Simulation summary

Within DFT (PBEsol), Zn5SSe3Te (Imm2) (biaxially strained by +3% in the (001) plane) is found to have an electron effective mass of 0.09 electron masses.
Pb2Hg3S4Se (Imm2) was studied in DFT (PBEsol), where its electron effective mass equals 0.34 electron masses.